[DFT-PBEsol] rhombohedral lanthanum aluminium oxide in R-3c, #167, substitutional iron on the aluminum site, substituted fraction x = 1/8: a = 5.358 angstrom, c = 13.03 angstrom, avg. dopant–NN distance (6 neighbors) = 1.912 angstrom, relative change in volume per atom = 0.052 %
[DFT-PBEsol] K3LiGe4 in Pnma, #62, substitutional sodium on the potassium site (16-fold site), substituted fraction x = 1/12: a = 7.569 angstrom, unit-cell parameter b = 9.721 angstrom, c = 12.34 angstrom, avg. dopant–NN distance (16 neighbors) = 3.783 angstrom, relative change in volume per atom = -1.067 %
[PBE+D3(BJ)] CuAl2S4 in R3m: a = 3.545 angstrom, c = 35.44 angstrom, crystallographic density Dx = 3.175 g/cm^3, nearest-neighbor distance averaged over all atoms = 2.266 angstrom, mean layer spacing = 11.81 angstrom
[PBE+D3(BJ)] InGaSe2 in R3m, #160: a = 3.897 angstrom, c = 24.46 angstrom, crystallographic density Dx = 5.303 g/cm^3, nearest-neighbor distance averaged over all atoms = 2.572 angstrom, mean layer spacing = 8.153 angstrom
[DFT-PBEsol] YScGaN3 in P3m1, #156, substitutional germanium on the gallium site (site 1 of 2), Ge doping level: 25%: a = 3.213 angstrom, c = 15.51 angstrom, avg. dopant–NN distance (6 neighbors) = 2.150 angstrom, relative change in volume per atom = -0.199 %
[DFT-PBE] Si4GeC3 in P-43m, #215: a = 4.698 angstrom
[DFT-PBE] SnSiO4 in P-421m, #113: a = 4.525 angstrom, c = 5.966 angstrom, crystallographic density Dx = 5.730 g/cm^3, nearest-neighbor distance averaged over all atoms = 1.846 angstrom, smallest interatomic separation = 1.805 angstrom
[PBE+D3(BJ)] MoSSe in Cm, #8: a = 25.51 angstrom, unit-cell parameter b = 3.212 angstrom, c = 5.559 angstrom
[DFT-PBEsol] In2Al3As5 in Cm, #8, substitutional mercury on the indium site, substituted fraction x = 1/6: a = 7.121 angstrom, unit-cell parameter b = 20.66 angstrom, c = 4.102 angstrom, avg. dopant–NN distance (4 neighbors) = 2.598 angstrom, relative change in volume per atom = -0.226 %
[r2SCAN+D3(BJ)] ZrSnTe4 in P-3m1, #164, substitutional aluminum on the tin site, substituted fraction x = 1/4: a = 4.005 angstrom, avg. dopant–NN distance (6 neighbors) = 2.801 angstrom, relative change in volume per atom = -1.875 %
[DFT-PBEsol] Fe3GeC in Pm-3m, #221: a = 3.694 angstrom, crystallographic density Dx = 8.309 g/cm^3, nearest-neighbor distance averaged over all atoms = 2.000 angstrom, average distance between Ge and its 12 nearest neighbours = 2.612 angstrom
[DFT-PBE] Li2AuP in P63/mmc, #194, substitutional magnesium on the gold site, Mg doping level: 25%: a = 4.292 angstrom, c = 7.908 angstrom, avg. dopant–NN distance (3 neighbors) = 2.583 angstrom, relative change in volume per atom = 1.448 %
[DFT-PBEsol] Sn4As3P in Pm-3m, #221, substitutional antimony on the arsenic site, substituted fraction x = 1/12: a = 5.699 angstrom, avg. dopant–NN distance (6 neighbors) = 2.932 angstrom, relative change in volume per atom = 1.407 %
[DFT-r2SCAN] HfTiVN3 in P-3m1, #164: a = 3.063 angstrom, c = 14.69 angstrom
[DFT-PBE] YScIn2N4 in R-3m, #166, substitutional carbon on the nitrogen site (next to 3 In and 3 Sc), substituted fraction x = 1/16: a = 3.379 angstrom, c = 31.93 angstrom, avg. dopant–NN distance (6 neighbors) = 2.345 angstrom, relative change in volume per atom = 0.695 %
[DFT-PBE] MoGeSi in I4mm, #107, substitutional manganese on the molybdenum site, substituted fraction x = 1/9: a = 3.265 angstrom, c = 8.061 angstrom, avg. dopant–NN distance (10 neighbors) = 2.646 angstrom, relative change in volume per atom = -1.007 %
[DFT-PBE] InGaPSb in P3m1, #156: a = 4.284 angstrom, c = 14.21 angstrom
[DFT-PBE] Al in I4/mmm, Ag substituting for Al, 1 in 36: a = 2.855 angstrom, c = 4.053 angstrom, avg. dopant–NN distance (12 neighbors) = 2.872 angstrom, relative change in volume per atom = 0.228 %
[DFT-r2SCAN] Nb2MoSi6 in C222, #21, substitutional tantalum on the niobium site, Ta doping level: 25%: a = 4.712 angstrom, unit-cell parameter b = 8.249 angstrom, c = 6.532 angstrom, avg. dopant–NN distance (10 neighbors) = 2.681 angstrom, relative change in volume per atom = -0.145 %
[DFT-r2SCAN] InGaSb2 in Cm, #8, substitutional zinc on the gallium site (6-fold site), substituted fraction x = 1/8: a = 6.560 angstrom, unit-cell parameter b = 5.562 angstrom, c = 11.16 angstrom, avg. dopant–NN distance (6 neighbors) = 2.879 angstrom, relative change in volume per atom = -0.454 %
[DFT-r2SCAN] TiMoP2 in Imm2, #44, substitutional chlorine on the phosphorus site (next to 4 Mo and 2 Ti), substituted fraction x = 1/18: a = 3.217 angstrom, unit-cell parameter b = 3.291 angstrom, c = 11.18 angstrom, avg. dopant–NN distance (6 neighbors) = 2.537 angstrom, relative change in volume per atom = 0.383 %
[DFT-r2SCAN] Cd6SSe5 in R3: a = 7.463 angstrom, c = 21.08 angstrom
[DFT-PBEsol] SiGe in P3m1, #156, substitutional boron on the silicon site (site 5 of 6), B doping level: 4.17%: a = 3.908 angstrom, c = 19.11 angstrom, avg. dopant–NN distance (4 neighbors) = 2.132 angstrom, relative change in volume per atom = -1.762 %
[DFT-PBEsol] Mg3NH3 in Pm-3m, #221, substitutional lithium on the magnesium site, substituted fraction x = 1/12: a = 4.181 angstrom, avg. dopant–NN distance (6 neighbors) = 2.131 angstrom, relative change in volume per atom = -0.576 %
[DFT-PBEsol] In2BAlSb4 in P1, #1: a = 4.288 angstrom, unit-cell parameter b = 7.503 angstrom, c = 7.536 angstrom, crystallographic density Dx = 5.465 g/cm^3, nearest-neighbor distance averaged over all atoms = 2.519 angstrom, average distance between B and its 4 nearest neighbours = 2.398 angstrom
[DFT-r2SCAN] Al2TaNbO8 in Pnc2, #30: a = 4.761 angstrom, unit-cell parameter b = 4.472 angstrom, c = 11.30 angstrom
[DFT-PBEsol] Ni5Au7AgIn3 in Amm2: a = 9.044 angstrom, unit-cell parameter b = 5.622 angstrom, c = 9.825 angstrom
[rev-vdW-DF2] ZrHfCl6 in P-31m, #162: a = 6.301 angstrom, c = 5.978 angstrom, crystallographic density Dx = 3.898 g/cm^3, nearest-neighbor distance averaged over all atoms = 2.517 angstrom, average distance between Cl and its 2 nearest neighbours = 2.533 angstrom
[DFT (LDA)] NiAs-type PtBi in P63/mmc: a = 4.337 angstrom, c = 5.465 angstrom [experiment: a = 4.315, c = 5.49 Å (NiAs type)]
[DFT (LDA)] HfTaN2 in P-6m2, C substituting for N, 1 in 18: a = 3.009 angstrom, c = 5.460 angstrom, avg. dopant–NN distance (6 neighbors) = 2.204 angstrom, relative change in volume per atom = 0.308 %
[DFT-PBE] Si4Ge3C in P-43m, #215: a = 5.298 angstrom
[DFT-PBEsol] CoNi2Si6 in Immm: a = 3.778 angstrom, unit-cell parameter b = 5.349 angstrom, c = 11.32 angstrom, crystallographic density Dx = 5.005 g/cm^3, nearest-neighbor distance averaged over all atoms = 2.302 angstrom, average distance between Ni and its 8 nearest neighbours = 2.321 angstrom